Crystal & Symmetry & Method & Remark & Heat of formation [eV per atom] \\
\hline
V₄Re₃ & R3̄m, rhombohedral & MACE-MPA-0 (machine-learned potential) & - & -0.3 \\
WCo₂Zn & P4/mmm, tetragonal & r2SCAN meta-GGA & - & 0.1 \\
Fe₅MnSi₂ & P4̄m2, tetragonal & AM05 & - & -0.4 \\
C4H6N2S2Si & Pmmn & r2SCAN+D3(BJ) & - & -0.2 \\
SrCu₂GeO₄ & I4̄2m, tetragonal & RPA@r2SCAN & doubtful: it includes the strain energy of another functional's geometry & -1.7 \\
Ti3Au3Zn3Al2Ga & P-1 & PET-OMat-S (machine-learned potential) & - & -0.4 \\
NaRuO₃ & P2₁/c, monoclinic & r2SCAN meta-GGA & doubtful: it includes the strain energy of another functional's geometry & -1.3 \\
V₄CrRu & P4/mmm, tetragonal & r2SCAN meta-GGA & - & -0.2 \\
K₂TlScCl₆ & P4/mmm, tetragonal & rev-vdW-DF2 & - & -1.8 \\
SrY₂H₈ & P4/mmm, tetragonal & vdW-DF-C09 & - & -0.5 \\
CdCu₄O₅ & I4/mmm, tetragonal & vdW-DF-C09 & doubtful: it includes the strain energy of another functional's geometry & -0.8 \\
MgSnS₂ & Pmmm, orthorhombic & DFT-LDA & doubtful: it includes the strain energy of another functional's geometry & -0.9 \\
W₃SSe₅ & Cm, monoclinic & rev-vdW-DF2 & - & -0.6 \\
FeCo & Pnma, orthorhombic & r2SCAN meta-GGA & - & 0.0 \\
Cd2Pb2SeTe3 & Amm2 & SOGGA & - & -0.2 \\
KBaSb & P6̄2m, hexagonal & r2SCAN meta-GGA & - & -1.0 \\